TiV$_2$(110) slab (I4/mmm), film thickness 4.3 Å
functional: HSE06
WF: 4.43 eV

Zr$_2$AuGe$_2$(100) slab (P4/mbm), film thickness 6.8 Å
functional: rev-vdW-DF2
WF: 3.67 eV

SrRuP(100) slab (P4/nmm), film thickness 10.0 Å
functional: MS1
WF: 3.27 eV

Co$_2$Ni$_2$Cu, slab model of the (10-10) surface, approximately 8 Å thick, indexed in the ordered unit cell, with Pd on the outermost Ni sites
functional: PBEsol
WF: 4.60 eV

NbRhCoGa(110) slab (F-43m), film thickness 10.7 Å
functional: PBEsol
WF: 4.51 eV

Ti$_3$Nb$_2$Ru$_5$(110) slab (P2/m), film thickness 11.2 Å
functional: HSE06
WF: 3.63 eV

Ta$_3$Mo(001) slab (Imma), film thickness 9.2 Å
functional: BEEF-vdW
WF: 5.01 eV

HfCoSi(100) slab (I4/mmm), film thickness 9.2 Å
functional: mBEEF
WF: 4.21 eV

SrAgCu, (11-20) film, about 11 Å thick
functional: v2-sregTM
WF: 3.23 eV

Zr$_8$Sn(110) slab (I4/mmm), film thickness 6.8 Å
functional: PBEsol
WF: 4.04 eV

Mg$_3$PdCu(100) slab (Cmcm), film thickness 6.7 Å
functional: PBEsol
WF: 3.97 eV

SrAl, slab model of the (11-20) surface, t ≈ 9 Å, outermost Al atoms replaced with Ga
functional: PBEsol
WF: 3.10 eV

MgScNi(110) slab (P4/mmm), film thickness 9.0 Å
functional: HSE06
WF: 3.56 eV

MgPd$_2$(001) slab (Pnma), film thickness 8.1 Å
functional: r2SCAN+SOC
WF: 4.03 eV

HfZrCTe (P-3m1), (11-20) surface, 3.5 Å film
functional: HSE06
WF: 3.90 eV

Rb$_2$TcCl$_2$Br$_4$(101) slab (I4/mmm), film thickness 17.5 Å
functional: LDA
WF: 5.09 eV

MnMoP$_2$(11-20) slab (P6$_3$/mmc), film thickness 4.8 Å
functional: HSE12
remark: doubtful
WF: 4.60 eV

SrGe, (001) film, about 10 Å thick, with Ca for the outermost Sr
functional: SCAN+rVV10
remark: doubtful
WF: 3.60 eV

Ti$_5$Mn$_4$Cu(101) slab (P4/mmm), film thickness 11.6 Å
functional: SOGGA
remark: doubtful
WF: 3.65 eV

WVO$_4$(100) slab (Pmn2$_1$), film thickness 4.2 Å
functional: PBEsol
remark: doubtful
WF: 5.13 eV

Rh$_2$Ga$_2$Ge(10-10) slab (P-3m1), film thickness 10.7 Å
functional: PBEsol
WF: 4.64 eV

PdZrAs2 (P4/nmm), (100) surface, 7.7 Å film
functional: r2SCAN
WF: 4.64 eV

Ba$_2$Au(100) slab (I4/mcm), film thickness 7.8 Å
functional: PBEsol
WF: 2.39 eV

ScMn2Ga4 (I4/mmm), (101) surface, 11.9 Å film
functional: PBEsol
WF: 4.70 eV

Y$_3$PtZn$_2$(11-20) slab (P-3m1), film thickness 9.8 Å
functional: MS-B86bl
WF: 3.31 eV

Pt$_2$NiCu$_9$(0001) slab (P-3m1), film thickness 6.3 Å
functional: HSE06
remark: doubtful
WF: 4.84 eV

La$_2$AgGa$_2$(100) slab (P4/mbm), film thickness 14.2 Å
functional: r2SCAN+D3(BJ)
WF: 3.05 eV

CoNiCu$_2$(11-20) slab (R3m), film thickness 3.7 Å
functional: PBEsol
WF: 4.52 eV

Ir$_2$CuO$_6$(100) slab (P4$_2$/mnm), film thickness 6.7 Å
functional: r2SCAN
WF: 6.60 eV

ZrAuCu(100) slab (I4mm), film thickness 8.5 Å
functional: LDA
WF: 4.31 eV

PtIn$_2$, slab model of the (101) surface, t ≈ 11 Å, outermost In atoms replaced with Ga
functional: PBEsol
WF: 4.47 eV

La$_3$RuIn, slab model of the (10-10) surface, approximately 13 Å thick, indexed in the ordered unit cell, with Lu on the outermost La sites
functional: SOGGA
WF: 3.13 eV